Within r2SCAN+rVV10, CdAlBO4 [Pnma] is found to have a density of 5.15 g/cm³, an energy above competing phases of 10 meV/atom and a cohesive energy of 5.77 eV/atom.
Within r2SCAN+rVV10, Ge2O7Sr3 [P21/c] is found to have a density of 4.47 g/cm³, an energy above competing phases of 13 meV/atom and a cohesive energy of 5.52 eV/atom.
Zr9Mo4O3 [P63/mmc] was studied in r²SCAN, where its density equals 7.55 g/cm³, its energy above competing phases equals -3 meV/atom, its cohesive energy equals 6.32 eV/atom and its states at Fermi level equals 0.62 per eV per atom.
Within r2SCAN+rVV10, Ba8HfO24Ti7 [I4mm] is found to have a density of 6.39 g/cm³, an energy above competing phases of 5 meV/atom and a cohesive energy of 6.70 eV/atom.
Within r²SCAN, Al2N4Sr3 [Pnna] is found to have a density of 4.39 g/cm³, an energy above competing phases of -31 meV/atom and a cohesive energy of 4.74 eV/atom. When Al2N4Sr3 (orthorhombic) is measured, the density is 4.38 g/cm³ (single crystal, calculated from lattice parameters).
Within r2SCAN+rVV10, GeSbZr [P4/nmm] is found to have a density of 7.54 g/cm³, an energy above competing phases of 2 meV/atom, a cohesive energy of 4.96 eV/atom and a states at Fermi level of 0.31 per eV per atom.
O7V2Zn2 [P-1] was studied in r²SCAN, where its density equals 4.22 g/cm³, its energy above competing phases equals 13 meV/atom and its cohesive energy equals 5.16 eV/atom.
GeK2Se4 [P21/c] was studied in r2SCAN+rVV10, where its density equals 3.73 g/cm³, its energy above competing phases equals -19 meV/atom and its cohesive energy equals 3.27 eV/atom. Experimentally, GeK2Se4 (monoclinic) has a density of 3.65 g/cm³ (X-ray density).